Simulation summary

Ga4Sb3As [I-42m]
functional: r²SCAN+SOC
remark: The undoped crystal's own electrons and holes change the coefficient by 10 μV/K or more up to 10¹⁸ per cm³ at 600 K and up to 10¹⁹ at 900 K, and the second set's often at heavier doping and lower temperature too. Those values, of which some even have their sign reversed, hang on the gap, and on giving electrons and holes the same relaxation time. r2SCAN usually makes a gap too narrow. HSE06 gives these bands a gap of 0.73 eV
ni at 300 K: 2.3e+15 cm⁻³
ni at 600 K: 3.2e+17 cm⁻³
ni at 900 K: 2.4e+18 cm⁻³